NaTl<sub>2</sub>SrBr<sub>5</sub> in Cmc2<sub>1</sub> | r²SCAN+rVV10 | electric field gradient V<sub>zz</sub> at Na: 0.81 ×10²¹ V/m² | EFG asymmetry (Na): 0.73 | Na quadrupolar coupling constant C<sub>Q</sub> (absolute value): 2.04 MHz | highest Na NQR frequency: 1.11 MHz | electric field gradient V<sub>zz</sub> at Sr: 2.10 ×10²¹ V/m² | EFG asymmetry (Sr): 0.22
Ag<sub>9</sub>GaS<sub>6</sub> in P1 | r2SCAN | mean Ag Bader volume: 18.8 Å³ | mean Ga Bader volume: 11.9 Å³ | mean S Bader volume: 22.3 Å³